[rev-vdW-DF2] H-passivated Si(100)-2×1 surface made up of H–Si–Si–H dimers, band of the antisymmetric Mo-N stretch of N bonded to C and Mo (mixed with the C-N stretch of N bonded to C and Mo; rock of CH3 bonded to C; one mode per cell) at the reacting site after the step Si-H* + Mo(NtBu)2(NMe2)2 → Si-Mo(NtBu)2(NMe2)* + HNMe2, slab model with a cell area of 1.2 nm² (remark: not checked against measurements; the product may have lower forms): IR band intensity per simulation cell (electric field along the surface normal) = 0.2 km/mol
[r2SCAN+rVV10] amorphous SiO₂ surface model (OH coverage = 4.1 nm⁻²), band of the symmetric C-H stretch of CH3 bonded to C (2 modes per cell) at the reacting site after the step O-H* + SiMe3(NEt2) → O-SiMe2(NEt2)* + CH4, slab model with a cell area of 1.5 nm² (remark: not checked against measurements; one small patch, and a learned potential made the glass; the product may have lower forms): IR band intensity per simulation cell (electric field along the surface normal) = 11 km/mol
[PBEsol] β-Si3N4(0001) with 6.0 NH2 and 6.0 NH per nm², band of the rock of NH2 bonded to Si (the highest in wavenumber of 3 such; one mode per cell) at the reacting site after the step N-H* + Hf(NEtMe)4 → N-Hf(NEtMe)3* + HNEtMe, 1.5 nm² cell (remark: not checked against measurements; the product may have lower forms; rough, from few k-points): IR intensity per cell summed over both in-plane directions = 160 km/mol